With DFT-PBE, we obtain for monoclinic Li5HfP3 (space group C2/c) (-1.6% biaxial strain in the (001) plane) a strain energy of 2.918 meV per atom and an average in-plane stress (tensile positive) of -1.633 GPa.
Calculations on hexagonal SnSiGe2 (space group P63mc) (+1.6% biaxial strain in the (0001) plane, other dimensions held) with GFN1-xTB (tight binding) yield a strain energy of 5.704 meV per atom and an average in-plane stress (tensile positive) of 2.143 GPa.